Calculated properties

LAK on r2SCAN geometries predicts that an In atom (bonded to 5 O; to 6 O without the defect; 3.56 Å from the defect) at an O vacancy holding two H (charge 0; as two H on metals; the missing O was bonded to 4 Ga; nearest metals Ga at 1.6 Å, Ga at 2.1 Å, Ga at 2.3 Å, Ga at 2.3 Å and Ga at 3.2 Å) in a-In-Ga-O (cation ratio In:Ga = 1:2) (remark: such values missed their lab check, which had only other elements; a learned potential made the glass) has a quadrupole coupling constant C_Q of ¹¹⁵In of 200 MHz.